Q: What does GLLB-SC give for B6P (R-3m) (+2% biaxial strain in the (10-10) plane)?
A: The calculated band-gap energy is 3.53 eV.
Measurements on unstrained B6P (R-3m) find a band gap of 3.3 eV (300 K, indirect).

Task: estimate the GW (G₀W₀@PBE) result for tetragonal Ti$_{2}$CO$_{2}$ (I$\bar{4}$m2, tetragonal).
Answer: calculated band-gap energy 1.76 eV